Simulation summary

amorphous In-Ga-Zn oxide (In:Ga:Zn = 3:1:1), O atom (bonded to 3 In; 2.80 Å from the defect) at an O vacancy with one H 2.7 Å away (charge -1; as H on metal; the missing O was bonded to 4 In; the metals nearest to the vacant site are In at 1.9 Å, In at 2.3 Å, In at 2.6 Å, In at 2.7 Å and In at 2.8 Å) | LAK on r2SCAN geometries (remark: such values missed their lab check; a learned potential made the glass; it may ionize in a larger cell; metals trap two of the electrons, and in HSE06 such forms are almost never as stable as charge +1) | nuclear quadrupole coupling constant C_Q of ¹⁷O: 5.06 MHz
amorphous Ga-Zn-O with Ga:Zn = 1:1, O atom (bonded to 1 Ga and 2 Zn; 1.56 Å from the defect) at interstitial H (charge -1; as a hydroxyl; nearest metals Zn at 2.4 Å, Zn at 2.5 Å, Ga at 2.6 Å, Zn at 2.7 Å and Ga at 2.9 Å) | LAK on r2SCAN geometries (remark: such values missed their lab check; a learned potential made the glass; metals trap two of the electrons) | nuclear quadrupole coupling constant C_Q of ¹⁷O: -2.71 MHz
amorphous In-Zn-O with In:Zn = 1:5, O atom (bonded to 4 Zn at 1.95 to 2.00 Å), defect-free, quenched sample 5 | LAK on r2SCAN geometries (remark: such values missed their lab check; a learned potential made the glass) | nuclear quadrupole coupling constant C_Q of ¹⁷O: 1.12 MHz
amorphous Ga-Zn oxide (Ga:Zn = 2:1), O atom (bonded to 2 Ga and 1 Zn; 3.87 Å from the defect) at an O vacancy with one H 2.6 Å away (charge -1; as H on metal; the missing O was bonded to 3 Ga; the metals nearest to the vacant site are Ga at 1.4 Å, Ga at 1.6 Å, Ga at 2.2 Å, Ga at 3.4 Å and Zn at 3.4 Å) | LAK on r2SCAN geometries (remark: such values missed their lab check; a learned potential made the glass; metals trap two of the electrons) | nuclear quadrupole coupling constant C_Q of ¹⁷O: 4.84 MHz
amorphous In-Zn oxide (In:Zn = 2:1), O atom (bonded to 4 In; 3.12 Å from the defect) at an O vacancy (charge 0; the missing O was bonded to 3 In and 1 Zn; nearest metals In at 1.2 Å, In at 2.2 Å, In at 2.4 Å, Zn at 2.6 Å and In at 3.6 Å) | LAK on r2SCAN geometries (remark: such values missed their lab check; a learned potential made the glass; it may ionize in a larger cell) | nuclear quadrupole coupling constant C_Q of ¹⁷O: 2.43 MHz
amorphous Ga-Zn-O with Ga:Zn = 5:1, O atom (bonded to 2 Ga and 1 Zn; 2.68 Å from the defect) at interstitial H (charge -1; as a hydroxyl; nearest metals Ga at 2.4 Å, Ga at 2.6 Å, Zn at 2.6 Å, Ga at 2.7 Å and Zn at 2.9 Å) | LAK on r2SCAN geometries (remark: such values missed their lab check; a learned potential made the glass; metals trap two of the electrons; includes a lasting rearrangement of the glass; the sign means little, as η is near 1) | nuclear quadrupole coupling constant C_Q of ¹⁷O: 4.39 MHz
amorphous Ga-Zn-O with Ga:Zn = 1:2, O atom (bonded to 1 Ga and 2 Zn; 3.24 Å from the defect) at an O vacancy holding one H (charge -1; as H on metal; the missing O was bonded to 1 Ga and 2 Zn; nearest metals Zn at 1.3 Å, Zn at 2.0 Å, Ga at 2.7 Å, Ga at 3.2 Å and Ga at 3.4 Å) | LAK on r2SCAN geometries (remark: such values missed their lab check; a learned potential made the glass; metals trap two of the electrons, and in HSE06 such forms are almost never as stable as charge +1; the sign means little, as η is near 1) | nuclear quadrupole coupling constant C_Q of ¹⁷O: 4.38 MHz
amorphous InGaZnO$_4$ (a-InGaZnO$_4$), O atom (bonded to 2 Ga and 1 Zn; 3.43 Å from the defect) at an O vacancy with one H 2.7 Å away (charge -1; as H on metal; the missing O was bonded to 1 In and 2 Zn; the metals nearest to the vacant site are Zn at 1.2 Å, Zn at 1.8 Å, In at 2.3 Å, Ga at 2.9 Å and Ga at 2.9 Å) | HSE06 on r2SCAN geometries (remark: such values missed their lab check; a learned potential made the glass; metals trap two of the electrons, and in HSE06 such forms are almost never as stable as charge +1) | nuclear quadrupole coupling constant C_Q of ¹⁷O: 5.88 MHz
amorphous In-Ga oxide (In:Ga = 1:5), O atom (bonded to 3 Ga; 2.07 Å from the defect) at interstitial H (charge +1; as a hydroxyl; nearest metals Ga at 2.3 Å, Ga at 2.5 Å, Ga at 2.5 Å, Ga at 2.7 Å and Ga at 3.2 Å) | HSE06 on r2SCAN geometries (remark: such values missed their lab check; a learned potential made the glass; the sign means little, as η is near 1) | nuclear quadrupole coupling constant C_Q of ¹⁷O: 4.25 MHz
amorphous In-Ga-Zn oxide (In:Ga:Zn = 2:1:3), O atom (bonded to 2 In and 2 Zn at 1.97 to 2.28 Å), defect-free, quenched sample 5 | r2SCAN with semicore states (remark: such values missed their lab check; a learned potential made the glass) | nuclear quadrupole coupling constant C_Q of ¹⁷O: -3.37 MHz
amorphous In-Zn-O with In:Zn = 5:1, O atom (bonded to 4 In at 2.13 to 2.37 Å), defect-free, quenched sample 7 | r2SCAN with semicore states (remark: such values missed their lab check; a learned potential made the glass) | nuclear quadrupole coupling constant C_Q of ¹⁷O: 1.95 MHz
amorphous In-Ga-O with In:Ga = 1:2, O atom (bonded to 3 Ga; 1.91 Å from the defect) at an O vacancy (charge +2; the missing O was bonded to 1 In and 2 Ga; nearest metals Ga at 2.1 Å, Ga at 2.2 Å, In at 2.9 Å, In at 3.3 Å and Ga at 3.4 Å) | r2SCAN (remark: such values missed their lab check; a learned potential made the glass) | nuclear quadrupole coupling constant C_Q of ¹⁷O: -3.33 MHz | quadrupole asymmetry parameter η: 0.86
amorphous Ga-Zn-O with Ga:Zn = 1:5, O atom (bonded to 1 Ga and 3 Zn; 2.80 Å from the defect) at an O vacancy holding one H (charge +1; as H on metal; the missing O was bonded to 1 Ga and 3 Zn; nearest metals Ga at 1.7 Å, Zn at 2.0 Å, Zn at 2.3 Å, Zn at 2.4 Å and Zn at 3.4 Å) | LAK on r2SCAN geometries (remark: such values missed their lab check; a learned potential made the glass) | nuclear quadrupole coupling constant C_Q of ¹⁷O: 1.70 MHz
amorphous In-Ga-O with In:Ga = 3:1, O atom (bonded to 4 In; 3.70 Å from the defect) at an O vacancy holding one H (charge +1; as H on metal; the missing O was bonded to 3 In and 1 Ga; nearest metals In at 2.1 Å, Ga at 2.2 Å, In at 2.2 Å, In at 2.5 Å and In at 3.4 Å) | HSE06 on r2SCAN geometries (remark: such values missed their lab check; a learned potential made the glass) | nuclear quadrupole coupling constant C_Q of ¹⁷O: -1.80 MHz
amorphous Ga$_2$O$_3$ (a-Ga$_2$O$_3$), O atom (bonded to 3 Ga; 3.60 Å from the defect) at interstitial H (charge +1; as a hydroxyl; nearest metals Ga at 2.4 Å, Ga at 2.5 Å, Ga at 2.8 Å, Ga at 3.0 Å and Ga at 3.1 Å) | HSE06 on r2SCAN geometries (remark: such values missed their lab check; a learned potential made the glass; includes a lasting rearrangement of the glass) | nuclear quadrupole coupling constant C_Q of ¹⁷O: 4.80 MHz
amorphous In$_2$O$_3$ (a-In$_2$O$_3$), O atom (bonded to 4 In; 3.61 Å from the defect) at interstitial H (charge +1; as a hydroxyl; nearest metals In at 2.4 Å, In at 2.7 Å, In at 2.8 Å, In at 2.9 Å and In at 3.7 Å) | LAK on r2SCAN geometries (remark: such values missed their lab check; a learned potential made the glass; the sign means little, as η is near 1) | nuclear quadrupole coupling constant C_Q of ¹⁷O: 1.48 MHz
amorphous indium gallium zinc oxide with an atomic ratio of In:Ga:Zn = 1:4:1, O atom (bonded to 1 In, 2 Ga and 1 Zn; 3.87 Å from the defect) at an O vacancy (charge +2; the missing O was bonded to 3 Ga; nearest metals Ga at 2.3 Å, Ga at 2.3 Å, Ga at 2.9 Å, Zn at 3.0 Å and Ga at 3.0 Å) | HSE06 on r2SCAN geometries (remark: such values missed their lab check; a learned potential made the glass; includes a lasting rearrangement of the glass) | nuclear quadrupole coupling constant C_Q of ¹⁷O: -2.60 MHz
amorphous In-Ga oxide (In:Ga = 2:1), O atom (bonded to 2 In and 1 Ga; 1.75 Å from the defect) at interstitial H (charge -1; as a hydroxyl; nearest metals In at 2.5 Å, In at 2.7 Å, In at 2.7 Å, In at 2.7 Å and In at 2.8 Å) | r2SCAN (remark: such values missed their lab check; a learned potential made the glass; metals trap two of the electrons, and in HSE06 such forms are almost never as stable as charge +1; includes a lasting rearrangement of the glass) | nuclear quadrupole coupling constant C_Q of ¹⁷O: 4.33 MHz | quadrupole asymmetry parameter η: 0.18
amorphous indium gallium zinc oxide with an atomic ratio of In:Ga:Zn = 2:3:1, O atom (bonded to 3 In and 1 Ga at 1.91 to 2.39 Å), defect-free, quenched sample 5 | LAK on r2SCAN geometries (remark: such values missed their lab check; a learned potential made the glass; the sign means little, as η is near 1) | nuclear quadrupole coupling constant C_Q of ¹⁷O: -3.86 MHz
amorphous indium gallium zinc oxide with an atomic ratio of In:Ga:Zn = 3:2:1, O atom (bonded to 4 In; 3.91 Å from the defect) at interstitial H (charge -1; as a hydroxyl; nearest metals Ga at 2.4 Å, In at 2.5 Å, In at 2.8 Å, In at 3.0 Å and In at 3.6 Å) | HSE06 on r2SCAN geometries (remark: such values missed their lab check; a learned potential made the glass; it may ionize in a larger cell; metals trap two of the electrons, and in HSE06 such forms are almost never as stable as charge +1) | nuclear quadrupole coupling constant C_Q of ¹⁷O: -1.57 MHz
amorphous indium gallium zinc oxide with an atomic ratio of In:Ga:Zn = 1:2:1, O atom (bonded to 2 In and 1 Zn; 2.53 Å from the defect) at interstitial H (charge +1; as a hydroxyl; nearest metals Zn at 2.4 Å, Ga at 2.4 Å, In at 2.6 Å, In at 2.6 Å and In at 2.7 Å) | r2SCAN (remark: such values missed their lab check; a learned potential made the glass) | nuclear quadrupole coupling constant C_Q of ¹⁷O: 4.64 MHz | quadrupole asymmetry parameter η: 0.27
amorphous In-Ga-O with In:Ga = 1:1, O atom (bonded to 1 In and 2 Ga; 2.69 Å from the defect) at an O vacancy holding one H (charge -1; as H on metal; the missing O was bonded to 1 In and 2 Ga; nearest metals Ga at 1.7 Å, In at 2.0 Å, Ga at 3.0 Å, Ga at 3.5 Å and Ga at 3.5 Å) | r2SCAN (remark: such values missed their lab check; a learned potential made the glass; it may ionize in a larger cell; metals trap two of the electrons, and in HSE06 such forms are almost never as stable as charge +1; includes a lasting rearrangement of the glass) | nuclear quadrupole coupling constant C_Q of ¹⁷O: 5.28 MHz | quadrupole asymmetry parameter η: 0.50
amorphous indium gallium zinc oxide with an atomic ratio of In:Ga:Zn = 1:3:6, O atom (bonded to 2 In and 2 Zn; 3.15 Å from the defect) at two interstitial H from a split H2 (charge 0; as one H on metal and a hydroxyl; the metals nearest to either H are Zn at 1.7 Å, Zn at 1.8 Å, Ga at 2.3 Å, Zn at 2.5 Å and In at 2.7 Å) | r2SCAN (remark: such values missed their lab check; a learned potential made the glass) | nuclear quadrupole coupling constant C_Q of ¹⁷O: 4.24 MHz | quadrupole asymmetry parameter η: 0.82